AgCu₂Sn (space group Fm3̄m), biaxially strained by +4.5% in the (111) plane, cell otherwise fixed
functional: LDA (VWN)
density of states within about 0.2 eV of the Fermi energy: 0.254 states/eV per atom
average electron speed at the Fermi level: 10.16 10⁵ m/s